We ran SevenNet-0 (machine-learned potential) on Fe3RuAl12 (Amm2) and found that its maximum zone-centre phonon frequency ω_max of the modelled cell is 340.1 1/cm and its excess enthalpy over a mechanical mixture of P42/mnm FeAl3 and P42/mnm RuAl3 is -15.79 meV atom⁻¹.